Computed values

Formula & Symmetry & System & Functional & Remark & Result \\
\hline
Hf(HN(CH3)2)(N(CH3)2)2(NH2)Cp adsorbed on Hf/N-terminated HfN(100) & - & - & rev-vdW-DF2 & this method missed its lab check & reaction energy to form it from solid hafnium and gaseous CH4, NH3 and H2 5.40 eV \\
Si & Fd-3m & Cr on Si's site at the Frank partial of interstitial type, Burgers vector 1/3⟨111⟩, line along ⟨110⟩, fault plane (111), core structure: 5/7 ring, with every atom fourfold, one defect per 15.4 Å of line & r²SCAN & - & dNN(Cr), bulk, q = 0 2.41 Å; Lowdin charge of Cr, bulk defect in charge state 0 0.72 e; Hirshfeld magnetic moment of Cr in the bulk in charge state 0 2.75 μ_B; V_rel in bulk (charge state 0) 3.4 Å³ \\